Simulation summary

crystal  space group  method  result
antiperovskite Mn3ZnN  Pm-3m  r²SCAN  nearest neighbours (Mn–N) 1.97 Å; nearest neighbours (Mn–Zn) 2.79 Å
FeIrP  F-43m  r²SCAN  interband ε2 (3 eV) 11; interband ε2 (5 eV) 7.3
K2Pu2Br7  Cmmm  r²SCAN+rVV10  formation energy -1.92 eV per atom
ScPSe4  C2/m  r²SCAN+rVV10  calculated band gap 0.98 eV
Ba2HoReO6  Fm-3m  r²SCAN  bulk over shear modulus 2.26; longitudinal sound speed 5.54 km/s; transverse sound speed 2.92 km/s; mean sound speed 3.27 km/s; Debye temperature 398 K; minimum lattice thermal conductivity 1.1 W/(m K)
Zr2AuGa2  P4/mbm  r²SCAN  states at the Fermi level per eV per atom of its element (Zr 4d) 0.48; states at the Fermi level per eV per atom of its element (Au 5d) 0.096; states at the Fermi level per eV per atom of its element (Ga 4s) 0.018; states at the Fermi level per eV per atom of its element (Ga 4p) 0.13
SrMg2Ni2  I4/mmm  r²SCAN  states at the Fermi level per eV per atom of its element (Sr 4d) 0.31; states at the Fermi level per eV per atom of its element (Ni 3d) 0.53
NaLi2Sc3S6  C2/m  r²SCAN shifted to the HSE06 gap  refractive index at 589 nm (at 35° from c) 2.42; refractive index at 589 nm (along b) 2.63; refractive index at 589 nm (at 49° from a) 2.63
CuMnS2  P-4m2  r²SCAN  interband ε2 (0.5 eV) 17; interband ε2 (0.75 eV) 4.5; interband ε2 (1 eV) 1.8; interband ε2 (1.25 eV) 0.90; interband ε2 (1.5 eV) 0.46; interband ε2 (2 eV) 0.35
Ti4GaSiN2  P-6m2  r²SCAN  bulk modulus 181 GPa
Sr2V3O8  C2/m  r²SCAN+U shifted to the HSE06 gap  onset of direct absorption at 1 per μm 2.88 eV; calculated onset above band gap 0.24 eV; onset of direct absorption at 10 per μm 3.11 eV; direct absorption at 589 nm 0.00 per μm; efficiency of an ideal solar cell 0.5 μm thick by direct absorption 5.7 %
LaGaZrO5  C2/c  r²SCAN  volume 14.0 Å³ per atom
Ti2RhN  R-3m  r²SCAN  volume 12.3 Å³ per atom
Ca2Co2GaC  Immm  r²SCAN  net magnetic moment 0.00 μB per atom
CsAgCmSe3  Cmcm  r²SCAN+rVV10  resistivity times mean free path along worst axis 295 ×10⁻¹⁶ Ω m²; spin polarisation of current 98 %
Sr2Pt3AgSb4  P-4m2  r²SCAN  electrons per atom (filled shells, Pt 5d) 9.2; band centre from the Fermi level (filled shells, Pt 5d) -3.49 eV; electrons per atom (filled shells, Ag 4d) 9.8; band centre from the Fermi level (filled shells, Ag 4d) -5.20 eV; electrons per atom (filled shells, Sb 5s) 1.7; band centre from the Fermi level (filled shells, Sb 5s) -9.75 eV
Ag3TiF9  Cc  HSE  sizes of the largest moments within atomic spheres (Ag) 0.58 μB; sizes of the largest moments within atomic spheres (F) 0.19 μB
RbLiSnCl4  P21/m  r²SCAN+rVV10  field gradient Vzz (Rb) -2.12 ×10²¹ V/m²; field gradient's asymmetry (Rb) 0.48; quadrupole coupling size (Rb) 6.85 MHz; highest NQR line (Rb) 3.56 MHz; field gradient Vzz (Li) -0.094 ×10²¹ V/m²; field gradient's asymmetry (Li) 0.45
DyNiSn  P-62m  r²SCAN  field gradient Vzz (Sn) 8.67 ×10²¹ V/m²; field gradient's asymmetry (Sn) 0.44
V3O2F6  P-1  r²SCAN+U  mean Bader basin volume (V) 7.7 Å³; mean Bader basin volume (O) 13.8 Å³; mean Bader basin volume (F) 13.3 Å³
Ni-MOF-74 (C8H2Ni2O6)  -  r²SCAN+rVV10  distance to the next valence band of its spin 0.01 eV
Zr2Pd9Bi  P4/mmm  r²SCAN  wavelength (dip in reflectance) 650 nm; reflectance (dip in reflectance) 55 %
K2BeF4  Pnma  r²SCAN  formation energy -3.32 eV per atom
LaY3Al4O12  R32  r²SCAN shifted to the HSE06 gap  refractive index at 589 nm (across c) 1.98; refractive index at 589 nm (along c) 1.94